Within PBEsol+DMFT, pyrochlore Y2Ru2O7 (-3% biaxial strain in the (001) plane) is found to have a largest local d moment surviving at long times in the paramagnet of 1.616 μ_B, a largest instantaneous d-electron local moment of 2.048 μ_B and a quasiparticle mass enhancement of 4.269.
VSnSe3Te [Pm] (on the lattice of VPtSe3Te) was studied in PBEsol+DMFT, where its largest local d moment surviving at long times in the paramagnet equals 1.498 μ_B, its largest instantaneous d-electron local moment equals 2.240 μ_B and its quasiparticle mass enhancement equals 2.326.
ZrMo6P4 [P-6m2, #187] was studied in PBEsol+DMFT, where its largest local d moment surviving at long times in the paramagnet equals 0.153 μ_B, its largest instantaneous d-electron local moment equals 1.763 μ_B and its quasiparticle mass enhancement equals 1.113.
CoPt7 [Fm-3m, #225] (+2% biaxial strain in the (001) plane, other dimensions held) was studied in PBEsol+DMFT, where its largest local d moment surviving at long times in the paramagnet equals 1.922 μ_B and its largest instantaneous d-electron local moment equals 2.028 μ_B.
Within PBEsol+DMFT, W2NbAl5 [I4/mmm, #139] (on the lattice of Ti2NbAl5) is found to have a largest local d moment surviving at long times in the paramagnet of 0.090 μ_B, a largest instantaneous d-electron local moment of 1.727 μ_B and a quasiparticle mass enhancement of 1.027.
Within PBEsol+DMFT, CrCo2Sn [Fm-3m, #225] (on the lattice of CrRh2Sn) is found to have a largest local d moment surviving at long times in the paramagnet of 3.935 μ_B and a largest instantaneous d-electron local moment of 4.096 μ_B.
Within PBEsol+DMFT, δ′-Ti2N [I41/amd] (+0.75% biaxial strain in the (110) plane) is found to have a largest local d moment surviving at long times in the paramagnet of 0.039 μ_B, a largest instantaneous d-electron local moment of 1.558 μ_B and a quasiparticle mass enhancement of 1.202.
Within PBEsol+DMFT, VS [Pnma] (-0.8% uniaxial strain along [100]) is found to have a largest local d moment surviving at long times in the paramagnet of 0.443 μ_B, a largest instantaneous d-electron local moment of 1.906 μ_B and a quasiparticle mass enhancement of 1.543.